Computed values

Co₄CuIn₃ [No. 123] by PET-OMat-S (machine-learned potential) -> minimum optical phonon frequency ω_min at the Γ point (imaginary modes negative) 76.02 1/cm
LiMnBiO [No. 51] by MACE-MPA-0 (machine-learned potential) -> highest Γ-point phonon frequency of the simulation cell 586.0 1/cm
GaBPAs [No. 160], -1.2% isotropic strain within the (0001) plane by BEEF-vdW (remark: without LO-TO splitting) -> highest-frequency Γ mode without LO–TO splitting 699 1/cm
PdPt2Ni4 [C2/m] by HSE06 -> mean density of states in a window of roughly ±0.2 eV centred on EF 0.345 states/eV per atom, spin polarization near the Fermi level -25.01 %, largest atomic spin magnetic moment 1.080 Bohr magnetons